Computed values

## In6Se3S2 [R-3m]
r²SCAN+rVV10 results
modulus of rigidity: 18 GPa
modulus of elasticity in tension: 49 GPa

## alpha-pentatantalum trisilicide [I4/mcm]
DFT (r2SCAN) results
modulus of rigidity: 124 GPa
modulus of elasticity in tension: 315 GPa

## Cs2 Sn1 Te4 [Pnma]
r²SCAN+rVV10 results
modulus of rigidity: 10 GPa
modulus of elasticity in tension: 25 GPa

## PrBi2O4Br [P4/mmm]
r²SCAN+rVV10 results
modulus of rigidity: 40 GPa
modulus of elasticity in tension: 102 GPa

## Zn3BeSe4 [P-43m]
r²SCAN+rVV10 results
modulus of rigidity: 35 GPa
modulus of elasticity in tension: 89 GPa

## TbNi2Si2 [I4/mmm]
DFT (r2SCAN) results
modulus of rigidity: 78 GPa
modulus of elasticity in tension: 200 GPa

## BaMn2Ge2 [I4/mmm]
DFT (r2SCAN) results
modulus of rigidity: 46 GPa
modulus of elasticity in tension: 109 GPa

## O5 Pa1 V1 [C2/c]
r²SCAN+rVV10 results
modulus of rigidity: 28 GPa
modulus of elasticity in tension: 67 GPa

## orthorhombic antiperovskite Ba3GeO
DFT (r2SCAN) results
modulus of rigidity: 22 GPa
modulus of elasticity in tension: 56 GPa

## As1 Cu3 Se4 [I-42m]
r²SCAN+rVV10 results
modulus of rigidity: 26 GPa
modulus of elasticity in tension: 70 GPa
experimental value: shear modulus 25.2 GPa (298 K, ultrasound), Young's modulus 70 GPa (298 K)

## Lu3Ga5O12 [Ia-3d]
DFT (r2SCAN) results
modulus of rigidity: 92 GPa
modulus of elasticity in tension: 237 GPa

## O9 Ti3 Y2 [Pnma]
r²SCAN+rVV10 results
modulus of rigidity: 102 GPa
modulus of elasticity in tension: 260 GPa

## ScOsB2 [Pnma]
DFT (r2SCAN) results
modulus of rigidity: 140 GPa
modulus of elasticity in tension: 351 GPa

## Nb4 O15 Sr5 [P-3c1]
DFT (r2SCAN) results
modulus of rigidity: 67 GPa
modulus of elasticity in tension: 171 GPa

## O4 Sr2 Th1 [Pbam]
DFT (r2SCAN) results
modulus of rigidity: 50 GPa
modulus of elasticity in tension: 128 GPa

## La3 O1 Tl1 [Pm-3m]
DFT (r2SCAN) results
modulus of rigidity: 38 GPa
modulus of elasticity in tension: 96 GPa

## Hf2 O1 Zr1 [Cc]
DFT (LDA) results
modulus of rigidity: 76 GPa
modulus of elasticity in tension: 198 GPa

## CuAl2-type Ta2Ni [I4/mcm]
DFT (r2SCAN) results
modulus of rigidity: 99 GPa
modulus of elasticity in tension: 261 GPa

## Sb1 Te1 [Fm-3m]
r²SCAN+rVV10 results
modulus of rigidity: 13 GPa
modulus of elasticity in tension: 36 GPa

## Ca1 Co2 Si2 [I4/mmm]
DFT (r2SCAN) results
modulus of rigidity: 90 GPa
modulus of elasticity in tension: 217 GPa

## Ni2 Zn3 Zr1 [P6/mmm]
DFT (r2SCAN) results
modulus of rigidity: 67 GPa
modulus of elasticity in tension: 175 GPa

## α-Bi2O2(SeO3)
r²SCAN+rVV10 results
modulus of rigidity: 25 GPa
modulus of elasticity in tension: 65 GPa

## Ru3 Si1 V2 [Cmmm]
DFT (r2SCAN) results
modulus of rigidity: 126 GPa
modulus of elasticity in tension: 326 GPa

## Ag1 F5 Mg2 [Cmcm]
DFT (r2SCAN) results
modulus of rigidity: 30 GPa
modulus of elasticity in tension: 80 GPa

## Cu16 Mg6 Si7 [Fm-3m]
DFT (r2SCAN) results
modulus of rigidity: 66 GPa
modulus of elasticity in tension: 167 GPa

## double perovskite LiLa2IrO6
DFT (r2SCAN) results
modulus of rigidity: 51 GPa
modulus of elasticity in tension: 133 GPa

## B1 Gd1 N2 [R-3c]
DFT (r2SCAN) results
modulus of rigidity: 78 GPa
modulus of elasticity in tension: 203 GPa

## La2SnO5 [C2/c]
r²SCAN+rVV10 results
modulus of rigidity: 33 GPa
modulus of elasticity in tension: 85 GPa

## AlAs (aluminum arsenide)
DFT (r2SCAN) results
modulus of rigidity: 45 GPa
modulus of elasticity in tension: 113 GPa
experimental value: shear modulus 42.4 GPa, Young's modulus 116 GPa

## Zr4C2O [C2/m]
DFT (r2SCAN) results
modulus of rigidity: 108 GPa
modulus of elasticity in tension: 268 GPa

## CdBi2 [I4122]
r²SCAN+rVV10 results
modulus of rigidity: 8 GPa
modulus of elasticity in tension: 23 GPa

## Be1 Hg3 Te4 [I-42m]
r²SCAN+rVV10 results
modulus of rigidity: 18 GPa
modulus of elasticity in tension: 47 GPa